Simulation summary

[HSE] GdP, (001) film, about 8 Å thick, with Zr for the outermost Gd (remark: doubtful: this k-mesh is coarse for a metal): work function Φ = 3.76 eV
[r²SCAN] cobalt silver antimonide CoAgSb2 (P-3m1, trigonal): mean atomic volume = 20.1 Å³ per atom